Relaxed structures from a DFT study of atomic H adsorbed on Si-terminated tetragonal WSi2(112) precovered with 7.2 F per nm²

They can include metastable forms and reference structures, such as a clean host or a free molecule. Learned potentials proposed many of the starting structures, and made any amorphous part.

A slab (F9Si60W24), relaxed in rev-vdW-DF2 with the first 48 atoms held:
93
Lattice="12.8777 0 0 -3.2607 9.6582 0 0 0 25" pbc="T T F"
Si 3.079 3.092 6
Si 9.518 3.092 6
Si -0.154 6.311 6
Si 6.285 6.311 6
Si 3.051 9.531 6
Si 9.49 9.531 6
Si 5.51 2.3 6.67
Si 11.949 2.3 6.67
Si 2.276 5.519 6.67
Si 8.715 5.519 6.67
Si -0.957 8.739 6.67
Si 5.482 8.739 6.67
W 1.479 1.485 7.322
W 7.918 1.485 7.322
W 4.685 4.705 7.322
W 11.124 4.705 7.322
W 1.451 7.924 7.322
W 7.89 7.924 7.322
Si 3.887 0.671 7.973
Si 10.326 0.671 7.973
Si 0.654 3.89 7.973
Si 7.093 3.89 7.973
Si 3.86 7.109 7.973
Si 10.299 7.109 7.973
Si 3.085 3.098 8.643
Si 9.524 3.098 8.643
Si -0.148 6.317 8.643
Si 6.29 6.317 8.643
Si 3.057 9.537 8.643
Si 9.496 9.537 8.643
W 5.493 2.283 9.294
W 11.932 2.283 9.294
W 2.26 5.503 9.294
W 8.699 5.503 9.294
W -0.973 8.722 9.294
W 5.465 8.722 9.294
Si 1.462 1.468 9.946
Si 7.901 1.468 9.946
Si 4.668 4.688 9.946
Si 11.107 4.688 9.946
Si 1.435 7.907 9.946
Si 7.874 7.907 9.946
Si 3.893 0.676 10.616
Si 10.332 0.676 10.616
Si 0.66 3.896 10.616
Si 7.099 3.896 10.616
Si 3.866 7.115 10.616
Si 10.304 7.115 10.616
W 9.508 3.088 11.225
W 9.482 9.517 11.228
W 3.078 3.097 11.267
W -0.153 6.303 11.258
W 6.284 6.315 11.263
W 3.055 9.536 11.265
Si 5.506 2.296 11.872
Si 2.266 5.525 11.879
Si 8.705 5.517 11.866
Si 5.492 8.746 11.885
Si 11.942 2.294 11.976
Si -0.961 8.739 11.963
Si 1.481 1.48 12.73
Si 7.887 1.46 12.799
Si 4.658 4.686 12.779
Si 11.106 4.671 12.767
Si 1.419 7.902 12.79
Si 7.87 7.904 12.796
W 7.101 3.912 13.137
W 3.895 7.125 13.143
W 10.304 7.111 13.128
W 3.949 0.716 13.158
W 10.349 0.706 13.201
W 0.686 3.939 13.172
Si 9.465 3.101 13.792
Si -0.159 6.298 13.85
Si 9.5 9.607 13.778
Si 3.04 3.061 13.854
Si 6.256 6.266 13.872
Si 3.026 9.47 13.862
Si 5.564 2.384 14.475
Si 8.825 5.531 14.478
Si 2.365 5.584 14.486
Si 5.564 8.786 14.504
Si -1.614 8.356 14.977
F -0.335 2.895 15.08
F -0.309 9.43 15.061
Si 11.32 1.725 15.35
F 5.509 2.307 16.088
F 2.281 5.53 16.099
F 8.766 5.488 16.087
F 5.481 8.699 16.115
F 10.37 2.582 16.345
F 12.065 0.793 16.44
F -1.83 8.168 16.541

A slab (F9Si60W24), relaxed in rev-vdW-DF2 with the first 48 atoms held:
93
Lattice="12.8777 0 0 -3.2607 9.6582 0 0 0 25" pbc="T T F"
Si 3.079 3.092 6
Si 9.518 3.092 6
Si -0.154 6.311 6
Si 6.285 6.311 6
Si 3.051 9.531 6
Si 9.49 9.531 6
Si 5.51 2.3 6.67
Si 11.949 2.3 6.67
Si 2.276 5.519 6.67
Si 8.715 5.519 6.67
Si -0.957 8.739 6.67
Si 5.482 8.739 6.67
W 1.479 1.485 7.322
W 7.918 1.485 7.322
W 4.685 4.705 7.322
W 11.124 4.705 7.322
W 1.451 7.924 7.322
W 7.89 7.924 7.322
Si 3.887 0.671 7.973
Si 10.326 0.671 7.973
Si 0.654 3.89 7.973
Si 7.093 3.89 7.973
Si 3.86 7.109 7.973
Si 10.299 7.109 7.973
Si 3.085 3.098 8.643
Si 9.524 3.098 8.643
Si -0.148 6.317 8.643
Si 6.29 6.317 8.643
Si 3.057 9.537 8.643
Si 9.496 9.537 8.643
W 5.493 2.283 9.294
W 11.932 2.283 9.294
W 2.26 5.503 9.294
W 8.699 5.503 9.294
W -0.973 8.722 9.294
W 5.465 8.722 9.294
Si 1.462 1.468 9.946
Si 7.901 1.468 9.946
Si 4.668 4.688 9.946
Si 11.107 4.688 9.946
Si 1.435 7.907 9.946
Si 7.874 7.907 9.946
Si 3.893 0.676 10.616
Si 10.332 0.676 10.616
Si 0.66 3.896 10.616
Si 7.099 3.896 10.616
Si 3.866 7.115 10.616
Si 10.304 7.115 10.616
W 3.084 3.089 11.261
W 9.516 3.083 11.278
W -0.157 6.307 11.279
W 6.271 6.308 11.261
W 3.043 9.532 11.264
W 9.501 9.543 11.303
Si 5.511 2.289 11.874
Si 2.267 5.523 11.88
Si 8.711 5.493 11.877
Si 5.453 8.729 11.871
Si 11.93 2.292 12.005
Si -0.969 8.727 12
Si 1.522 1.52 12.578
Si 11.126 4.7 12.72
Si 1.436 7.916 12.724
Si 7.805 7.858 12.684
Si 7.89 1.463 12.781
Si 4.657 4.668 12.762
W 7.088 3.904 13.143
W 3.881 7.111 13.149
W 10.33 0.649 13.162
W 3.95 0.713 13.159
W 0.708 3.931 13.151
W 10.266 7.133 13.158
Si 3.043 3.02 13.847
Si 9.422 3.215 13.865
Si -0.069 6.235 13.863
Si 6.214 6.273 13.875
Si 9.291 9.347 13.917
Si 3.021 9.465 13.86
Si 5.579 2.372 14.486
Si 2.511 5.442 14.5
Si 8.6 5.745 14.51
Si 5.484 8.832 14.497
Si 11.17 2.018 14.993
F -0.329 2.995 15.048
Si -1.239 7.976 14.988
F -0.256 9.354 15.045
F 0.417 0.428 15.223
F 5.508 2.285 16.098
F 2.4 5.384 16.112
F 8.574 5.641 16.123
F 5.429 8.747 16.11
F 10.938 1.872 16.562
F -1.394 7.754 16.559

A slab (F9HSi60W24), relaxed in rev-vdW-DF2 with the first 48 atoms held:
94
Lattice="12.8777 0 0 -3.2607 9.6582 0 0 0 25" pbc="T T F"
Si 3.079 3.092 6
Si 9.518 3.092 6
Si -0.154 6.311 6
Si 6.285 6.311 6
Si 3.051 9.531 6
Si 9.49 9.531 6
Si 5.51 2.3 6.67
Si 11.949 2.3 6.67
Si 2.276 5.519 6.67
Si 8.715 5.519 6.67
Si -0.957 8.739 6.67
Si 5.482 8.739 6.67
W 1.479 1.485 7.322
W 7.918 1.485 7.322
W 4.685 4.705 7.322
W 11.124 4.705 7.322
W 1.451 7.924 7.322
W 7.89 7.924 7.322
Si 3.887 0.671 7.973
Si 10.326 0.671 7.973
Si 0.654 3.89 7.973
Si 7.093 3.89 7.973
Si 3.86 7.109 7.973
Si 10.299 7.109 7.973
Si 3.085 3.098 8.643
Si 9.524 3.098 8.643
Si -0.148 6.317 8.643
Si 6.29 6.317 8.643
Si 3.057 9.537 8.643
Si 9.496 9.537 8.643
W 5.493 2.283 9.294
W 11.932 2.283 9.294
W 2.26 5.503 9.294
W 8.699 5.503 9.294
W -0.973 8.722 9.294
W 5.465 8.722 9.294
Si 1.462 1.468 9.946
Si 7.901 1.468 9.946
Si 4.668 4.688 9.946
Si 11.107 4.688 9.946
Si 1.435 7.907 9.946
Si 7.874 7.907 9.946
Si 3.893 0.676 10.616
Si 10.332 0.676 10.616
Si 0.66 3.896 10.616
Si 7.099 3.896 10.616
Si 3.866 7.115 10.616
Si 10.304 7.115 10.616
W 9.5 3.08 11.208
W 9.49 9.522 11.232
W 3.073 3.104 11.264
W -0.146 6.313 11.269
W 6.259 6.317 11.283
W 3.062 9.513 11.276
Si 5.497 2.299 11.862
Si 2.275 5.51 11.879
Si -0.957 8.739 11.868
Si 5.496 8.736 11.896
Si 11.932 2.31 11.967
Si 8.716 5.513 11.96
Si 1.441 1.465 12.774
Si 7.895 1.476 12.765
Si 4.665 4.697 12.797
Si 11.094 4.676 12.79
Si 1.42 7.911 12.784
Si 7.881 7.913 12.761
W 3.915 0.688 13.137
W 7.097 3.884 13.127
W 10.354 0.726 13.192
W 0.703 3.916 13.167
W 10.343 7.165 13.15
W 3.872 7.134 13.259
Si 9.527 3.147 13.783
Si -0.211 6.294 13.848
Si 9.466 9.507 13.792
Si 3.048 3.041 13.853
Si 6.266 6.398 13.88
Si 2.994 9.543 13.87
Si 5.529 2.41 14.476
Si 2.217 5.632 14.468
Si -0.983 8.916 14.474
Si 5.399 9.053 14.521
Si 8.079 5.123 14.977
H 3.683 6.965 14.989
F -0.324 2.927 15.064
F 9.381 6.2 15.055
Si 11.35 1.735 15.329
F 5.477 2.353 16.089
F 2.16 5.511 16.077
F -1.032 8.828 16.084
F 5.353 8.927 16.13
F 12.161 0.791 16.366
F 10.416 2.535 16.383
F 7.877 4.921 16.544

A slab (F9HSi60W24), relaxed in rev-vdW-DF2 with the first 48 atoms held:
94
Lattice="12.8777 0 0 -3.2607 9.6582 0 0 0 25" pbc="T T F"
Si 3.079 3.092 6
Si 9.518 3.092 6
Si -0.154 6.311 6
Si 6.285 6.311 6
Si 3.051 9.531 6
Si 9.49 9.531 6
Si 5.51 2.3 6.67
Si 11.949 2.3 6.67
Si 2.276 5.519 6.67
Si 8.715 5.519 6.67
Si -0.957 8.739 6.67
Si 5.482 8.739 6.67
W 1.479 1.485 7.322
W 7.918 1.485 7.322
W 4.685 4.705 7.322
W 11.124 4.705 7.322
W 1.451 7.924 7.322
W 7.89 7.924 7.322
Si 3.887 0.671 7.973
Si 10.326 0.671 7.973
Si 0.654 3.89 7.973
Si 7.093 3.89 7.973
Si 3.86 7.109 7.973
Si 10.299 7.109 7.973
Si 3.085 3.098 8.643
Si 9.524 3.098 8.643
Si -0.148 6.317 8.643
Si 6.29 6.317 8.643
Si 3.057 9.537 8.643
Si 9.496 9.537 8.643
W 5.493 2.283 9.294
W 11.932 2.283 9.294
W 2.26 5.503 9.294
W 8.699 5.503 9.294
W -0.973 8.722 9.294
W 5.465 8.722 9.294
Si 1.462 1.468 9.946
Si 7.901 1.468 9.946
Si 4.668 4.688 9.946
Si 11.107 4.688 9.946
Si 1.435 7.907 9.946
Si 7.874 7.907 9.946
Si 3.893 0.676 10.616
Si 10.332 0.676 10.616
Si 0.66 3.896 10.616
Si 7.099 3.896 10.616
Si 3.866 7.115 10.616
Si 10.304 7.115 10.616
W 9.514 3.088 11.243
W 9.486 9.518 11.232
W 3.07 3.098 11.265
W -0.153 6.316 11.263
W 6.285 6.31 11.281
W 3.048 9.531 11.261
Si 5.484 2.295 11.867
Si 2.272 5.51 11.88
Si -0.962 8.744 11.87
Si 5.494 8.73 11.888
Si 11.932 2.297 11.993
Si 8.706 5.508 11.988
Si 11.147 4.724 12.633
Si 7.845 1.427 12.711
Si 7.891 7.908 12.727
Si 1.436 1.46 12.787
Si 4.657 4.694 12.786
Si 1.411 7.899 12.784
W 3.908 0.684 13.141
W 3.861 7.133 13.142
W 10.334 0.709 13.2
W 0.705 3.924 13.167
W 7.104 3.869 13.151
W 10.348 7.161 13.151
Si 9.41 3.014 13.79
Si 9.471 9.499 13.793
Si 3.041 3.046 13.862
Si -0.206 6.275 13.859
Si 6.194 6.426 13.875
Si 2.974 9.497 13.87
H 10.443 4.067 14.301
Si 5.503 2.405 14.485
Si 2.267 5.661 14.482
Si -0.958 8.892 14.484
Si 5.378 8.983 14.52
Si 7.946 5.201 15.001
F -0.371 2.896 15.083
F 9.336 6.167 15.056
Si 11.341 1.671 15.346
F 5.459 2.328 16.098
F 2.231 5.569 16.095
F -1.034 8.804 16.093
F 5.322 8.868 16.131
F 12.158 0.734 16.381
F 10.378 2.451 16.389
F 7.736 5.033 16.571

A slab (F9HSi60W24), relaxed in rev-vdW-DF2 with the first 48 atoms held:
94
Lattice="12.8777 0 0 -3.2607 9.6582 0 0 0 25" pbc="T T F"
Si 3.079 3.092 6
Si 9.518 3.092 6
Si -0.154 6.311 6
Si 6.285 6.311 6
Si 3.051 9.531 6
Si 9.49 9.531 6
Si 5.51 2.3 6.67
Si 11.949 2.3 6.67
Si 2.276 5.519 6.67
Si 8.715 5.519 6.67
Si -0.957 8.739 6.67
Si 5.482 8.739 6.67
W 1.479 1.485 7.322
W 7.918 1.485 7.322
W 4.685 4.705 7.322
W 11.124 4.705 7.322
W 1.451 7.924 7.322
W 7.89 7.924 7.322
Si 3.887 0.671 7.973
Si 10.326 0.671 7.973
Si 0.654 3.89 7.973
Si 7.093 3.89 7.973
Si 3.86 7.109 7.973
Si 10.299 7.109 7.973
Si 3.085 3.098 8.643
Si 9.524 3.098 8.643
Si -0.148 6.317 8.643
Si 6.29 6.317 8.643
Si 3.057 9.537 8.643
Si 9.496 9.537 8.643
W 5.493 2.283 9.294
W 11.932 2.283 9.294
W 2.26 5.503 9.294
W 8.699 5.503 9.294
W -0.973 8.722 9.294
W 5.465 8.722 9.294
Si 1.462 1.468 9.946
Si 7.901 1.468 9.946
Si 4.668 4.688 9.946
Si 11.107 4.688 9.946
Si 1.435 7.907 9.946
Si 7.874 7.907 9.946
Si 3.893 0.676 10.616
Si 10.332 0.676 10.616
Si 0.66 3.896 10.616
Si 7.099 3.896 10.616
Si 3.866 7.115 10.616
Si 10.304 7.115 10.616
W 9.502 3.087 11.228
W 9.497 9.518 11.232
W 3.08 3.081 11.277
W -0.154 6.318 11.267
W 6.276 6.315 11.255
W 3.037 9.533 11.272
Si 5.504 2.28 11.867
Si 2.267 5.521 11.875
Si -0.949 8.735 11.873
Si 5.502 8.744 11.887
Si 11.938 2.3 11.972
Si 8.706 5.517 11.96
Si 11.114 4.696 12.735
Si 1.44 1.473 12.776
Si 7.888 1.472 12.802
Si 4.657 4.697 12.787
Si 1.426 7.901 12.805
Si 7.865 7.887 12.78
W 7.083 3.905 13.129
W 3.878 7.132 13.143
W 10.342 7.158 13.145
W 3.922 0.688 13.239
W 10.353 0.71 13.197
W 0.705 3.922 13.165
Si 9.576 3.114 13.783
Si 9.45 9.519 13.777
Si 3.05 3.087 13.866
Si -0.204 6.27 13.853
Si 6.243 6.342 13.867
Si 3.034 9.503 13.869
Si 5.492 2.487 14.477
Si 2.318 5.612 14.476
Si 5.474 8.904 14.516
Si -1.1 8.954 14.457
H 3.656 0.471 14.961
Si 8.306 4.896 14.972
F 9.396 6.186 15.049
F -0.358 2.905 15.096
Si 11.35 1.686 15.355
F 5.481 2.395 16.088
F 2.259 5.563 16.09
F -1.153 8.8 16.061
F 5.414 8.782 16.126
F 12.191 0.729 16.357
F 10.407 2.427 16.437
F 8.113 4.692 16.537

A slab (F9HSi60W24), relaxed in rev-vdW-DF2 with the first 48 atoms held:
94
Lattice="12.8777 0 0 -3.2607 9.6582 0 0 0 25" pbc="T T F"
Si 3.079 3.092 6
Si 9.518 3.092 6
Si -0.154 6.311 6
Si 6.285 6.311 6
Si 3.051 9.531 6
Si 9.49 9.531 6
Si 5.51 2.3 6.67
Si 11.949 2.3 6.67
Si 2.276 5.519 6.67
Si 8.715 5.519 6.67
Si -0.957 8.739 6.67
Si 5.482 8.739 6.67
W 1.479 1.485 7.322
W 7.918 1.485 7.322
W 4.685 4.705 7.322
W 11.124 4.705 7.322
W 1.451 7.924 7.322
W 7.89 7.924 7.322
Si 3.887 0.671 7.973
Si 10.326 0.671 7.973
Si 0.654 3.89 7.973
Si 7.093 3.89 7.973
Si 3.86 7.109 7.973
Si 10.299 7.109 7.973
Si 3.085 3.098 8.643
Si 9.524 3.098 8.643
Si -0.148 6.317 8.643
Si 6.29 6.317 8.643
Si 3.057 9.537 8.643
Si 9.496 9.537 8.643
W 5.493 2.283 9.294
W 11.932 2.283 9.294
W 2.26 5.503 9.294
W 8.699 5.503 9.294
W -0.973 8.722 9.294
W 5.465 8.722 9.294
Si 1.462 1.468 9.946
Si 7.901 1.468 9.946
Si 4.668 4.688 9.946
Si 11.107 4.688 9.946
Si 1.435 7.907 9.946
Si 7.874 7.907 9.946
Si 3.893 0.676 10.616
Si 10.332 0.676 10.616
Si 0.66 3.896 10.616
Si 7.099 3.896 10.616
Si 3.866 7.115 10.616
Si 10.304 7.115 10.616
W 9.51 3.069 11.25
W 9.473 9.53 11.245
W 3.072 3.097 11.262
W -0.156 6.312 11.265
W 6.279 6.316 11.256
W 3.065 9.53 11.264
Si 5.501 2.289 11.863
Si 2.268 5.511 11.872
Si -0.957 8.742 11.87
Si 5.499 8.729 11.876
Si 11.944 2.304 11.964
Si 8.706 5.52 11.963
Si 11.12 4.7 12.738
Si 1.449 1.47 12.778
Si 7.889 1.478 12.79
Si 4.652 4.693 12.776
Si 1.426 7.901 12.773
Si 7.871 7.893 12.8
W 3.916 0.684 13.139
W 7.076 3.901 13.129
W 3.868 7.123 13.136
W 10.348 7.159 13.148
W 0.713 3.932 13.165
W 10.362 0.719 13.313
Si 9.557 3.147 13.802
Si 9.512 9.495 13.793
Si 3.051 3.048 13.857
Si -0.191 6.289 13.851
Si 6.255 6.344 13.861
Si 2.981 9.516 13.863
Si 5.503 2.422 14.474
Si 2.308 5.625 14.475
Si 5.339 8.84 14.464
Si -0.922 8.86 14.483
H 10.16 0.412 15.033
Si 8.26 4.933 14.979
F -0.226 3.051 15.062
F 9.386 6.191 15.062
Si 11.49 1.827 15.313
F 5.481 2.346 16.087
F 2.259 5.551 16.089
F -0.997 8.769 16.092
F 5.329 8.753 16.079
F 12.36 0.887 16.304
F 10.572 2.576 16.41
F 8.059 4.729 16.545

A slab (F9HSi60W24), relaxed in rev-vdW-DF2 with the first 48 atoms held:
94
Lattice="12.8777 0 0 -3.2607 9.6582 0 0 0 25" pbc="T T F"
Si 3.079 3.092 6
Si 9.518 3.092 6
Si -0.154 6.311 6
Si 6.285 6.311 6
Si 3.051 9.531 6
Si 9.49 9.531 6
Si 5.51 2.3 6.67
Si 11.949 2.3 6.67
Si 2.276 5.519 6.67
Si 8.715 5.519 6.67
Si -0.957 8.739 6.67
Si 5.482 8.739 6.67
W 1.479 1.485 7.322
W 7.918 1.485 7.322
W 4.685 4.705 7.322
W 11.124 4.705 7.322
W 1.451 7.924 7.322
W 7.89 7.924 7.322
Si 3.887 0.671 7.973
Si 10.326 0.671 7.973
Si 0.654 3.89 7.973
Si 7.093 3.89 7.973
Si 3.86 7.109 7.973
Si 10.299 7.109 7.973
Si 3.085 3.098 8.643
Si 9.524 3.098 8.643
Si -0.148 6.317 8.643
Si 6.29 6.317 8.643
Si 3.057 9.537 8.643
Si 9.496 9.537 8.643
W 5.493 2.283 9.294
W 11.932 2.283 9.294
W 2.26 5.503 9.294
W 8.699 5.503 9.294
W -0.973 8.722 9.294
W 5.465 8.722 9.294
Si 1.462 1.468 9.946
Si 7.901 1.468 9.946
Si 4.668 4.688 9.946
Si 11.107 4.688 9.946
Si 1.435 7.907 9.946
Si 7.874 7.907 9.946
Si 3.893 0.676 10.616
Si 10.332 0.676 10.616
Si 0.66 3.896 10.616
Si 7.099 3.896 10.616
Si 3.866 7.115 10.616
Si 10.304 7.115 10.616
W 9.498 3.085 11.241
W 9.495 9.52 11.223
W 3.069 3.093 11.263
W -0.159 6.311 11.269
W 6.285 6.322 11.276
W 3.055 9.531 11.264
Si 5.501 2.279 11.868
Si 2.259 5.513 11.883
Si -0.958 8.742 11.87
Si 5.502 8.726 11.91
Si 11.945 2.292 11.976
Si 8.703 5.513 11.985
Si 4.613 4.657 12.696
Si 11.126 4.705 12.712
Si 7.91 7.929 12.665
Si 1.44 1.457 12.788
Si 7.884 1.477 12.76
Si 1.422 7.894 12.786
W 3.915 0.679 13.14
W 7.064 3.91 13.148
W 10.353 0.702 13.197
W 0.701 3.92 13.172
W 3.881 7.122 13.151
W 10.35 7.161 13.151
Si 9.61 3.085 13.782
Si 9.471 9.49 13.786
Si 3.034 3.039 13.865
Si 6.14 6.215 13.881
Si -0.197 6.271 13.861
Si 2.968 9.51 13.865
H 7.227 7.208 14.408
Si 5.479 2.437 14.487
Si 2.322 5.623 14.495
Si -0.951 8.884 14.481
Si 5.336 9.051 14.513
Si 8.398 4.769 14.987
F 9.379 6.154 15.041
F -0.355 2.885 15.094
Si 11.375 1.643 15.357
F 5.447 2.344 16.099
F 2.247 5.529 16.106
F -1.028 8.802 16.09
F 5.316 8.891 16.121
F 12.246 0.691 16.341
F 10.435 2.359 16.457
F 8.229 4.577 16.557

A slab (F9Si60W24), relaxed in rev-vdW-DF2 with the first 48 atoms held:
93
Lattice="12.8777 0 0 -3.2607 9.6582 0 0 0 25" pbc="T T F"
Si 3.079 3.092 6
Si 9.518 3.092 6
Si -0.154 6.311 6
Si 6.285 6.311 6
Si 3.051 9.531 6
Si 9.49 9.531 6
Si 5.51 2.3 6.67
Si 11.949 2.3 6.67
Si 2.276 5.519 6.67
Si 8.715 5.519 6.67
Si -0.957 8.739 6.67
Si 5.482 8.739 6.67
W 1.479 1.485 7.322
W 7.918 1.485 7.322
W 4.685 4.705 7.322
W 11.124 4.705 7.322
W 1.451 7.924 7.322
W 7.89 7.924 7.322
Si 3.887 0.671 7.973
Si 10.326 0.671 7.973
Si 0.654 3.89 7.973
Si 7.093 3.89 7.973
Si 3.86 7.109 7.973
Si 10.299 7.109 7.973
Si 3.085 3.098 8.643
Si 9.524 3.098 8.643
Si -0.148 6.317 8.643
Si 6.29 6.317 8.643
Si 3.057 9.537 8.643
Si 9.496 9.537 8.643
W 5.493 2.283 9.294
W 11.932 2.283 9.294
W 2.26 5.503 9.294
W 8.699 5.503 9.294
W -0.973 8.722 9.294
W 5.465 8.722 9.294
Si 1.462 1.468 9.946
Si 7.901 1.468 9.946
Si 4.668 4.688 9.946
Si 11.107 4.688 9.946
Si 1.435 7.907 9.946
Si 7.874 7.907 9.946
Si 3.893 0.676 10.616
Si 10.332 0.676 10.616
Si 0.66 3.896 10.616
Si 7.099 3.896 10.616
Si 3.866 7.115 10.616
Si 10.304 7.115 10.616
W 9.5 3.086 11.229
W 9.49 9.519 11.227
W 3.075 3.097 11.263
W -0.153 6.314 11.268
W 6.279 6.315 11.254
W 3.058 9.529 11.264
Si 5.504 2.288 11.867
Si 2.271 5.512 11.879
Si -0.957 8.742 11.87
Si 5.495 8.745 11.888
Si 11.943 2.298 11.972
Si 8.709 5.513 11.965
Si 11.121 4.7 12.731
Si 1.447 1.462 12.785
Si 7.895 1.466 12.792
Si 4.652 4.69 12.785
Si 1.427 7.904 12.784
Si 7.872 7.89 12.776
W 3.918 0.683 13.14
W 7.078 3.901 13.134
W 3.877 7.133 13.146
W 10.357 0.707 13.196
W 0.706 3.921 13.171
W 10.346 7.163 13.153
Si 9.585 3.107 13.781
Si 9.481 9.502 13.782
Si 3.049 3.039 13.861
Si -0.195 6.277 13.856
Si 6.25 6.326 13.857
Si 3.012 9.493 13.87
Si 5.545 2.373 14.477
Si 2.313 5.618 14.48
Si 5.534 8.832 14.511
Si -0.937 8.872 14.478
Si 8.33 4.867 14.977
F -0.344 2.904 15.084
F 9.398 6.179 15.053
Si 11.37 1.676 15.35
F 5.506 2.313 16.09
F 2.267 5.546 16.093
F 5.459 8.734 16.122
F -1.014 8.796 16.088
F 12.226 0.725 16.346
F 10.434 2.416 16.438
F 8.144 4.662 16.543
